{"formula": "monoclinic zirconia", "case": "substitutional Ge on the Zr site, charge +1, spin 1/2, about C1 symmetry, nucleus: Zr with 7 O at 2.03 to 2.22 Å, 2.21 Å from the atom with the most spin", "xc": "DD-PBE0 on HSE06 geometries", "quadrupole coupling eQVzz/h of ⁹¹Zr [MHz]": -36.4, "net spin on the atom (in its Voronoi cell) [electrons]": -0.011}
{"formula": "ordered Hf0.5Zr0.5O2", "sg": "Pc, No. 7", "case": "defect pair of substitutional F on the O site and interstitial H, polar orthorhombic phase, Hf and Zr in alternate (001) planes, charge -1, spin 1/2, on the O site with 1 Hf and 2 Zr at a mean 2.11 Å, about C1 symmetry, nucleus: Zr with 1 H at 2.04 Å, 6 O at 2.06 to 2.55 Å and 1 F at 2.50 Å, 3.51 Å from the atom with the most spin", "xc": "HSE06", "remark": "not checked against measurements; this charge is never the stable one", "quadrupole coupling eQVzz/h of ⁹¹Zr [MHz]": 32.1, "field-gradient asymmetry η": 0.69}